Computed values

| compound | symmetry | functional | density [g/cm³] | mean distance to the nearest neighbour [Å] | lattice constant a [Å] | lattice constant b [Å] | lattice constant c [Å] | β of the conventional cell [°] |
|---|---|---|---|---|---|---|---|---|
| Cd3Se2Te | C2 | PBEsol | 6.438 | 2.693 | 7.605 | 4.256 | 9.926 | 90.02 |